Calculated properties

AlN, Zn substituting for Al adjacent to Ga substituting for Al, charge +1, spin 1, about Cs symmetry, nucleus: Zn with 4 N at 1.92 to 2.15 Å, part of the defect, 2.15 Å from the atom with the most spin by DD-PBE0 on HSE06 geometries → eQV_zz/h (⁶⁷Zn) -42.7 MHz, atomic spin population (Voronoi partitioning) 0.102 electrons
Si, interstitial Li atom adjacent to a substitutional Zn atom, charge 0, spin 1/2, about C1 symmetry, nucleus: Zn with 4 Si at 2.31 to 2.50 Å and 1 Li at 2.38 Å, part of the defect, 2.5 Å from the atom with the most spin by PBEsol on HSE06 geometries (remark: probably depends on the cell's size) → eQV_zz/h (⁶⁷Zn) 22.6 MHz, atomic spin population (Voronoi partitioning) 0.058 electrons